Calculated properties

According to HSEsol, a (110)-cut slab of MnNi2Al3 (about 8 Å thick, with Ga for the outermost Al) has a calculated band gap of 0.00 eV.
According to r²SCAN, a (101)-oriented surface of V3Mo2Ru (space group P4/mmm) (11.4 Å film) has a DOS near EF (about ±0.2 eV) of 0.751 states/eV per atom.
According to WC, Ca2PdZn4Si3 (space group P-4m2) has a DOS near EF (about ±0.4 eV) of 0.322 states/eV per atom.
At the HSE level, gahnite (zinc aluminate) shows a calculated maximum bandgap in the neighbourhood of the Fermi energy of 5.978 eV and a calculated electronic gap between occupied and empty levels of 5.978 eV.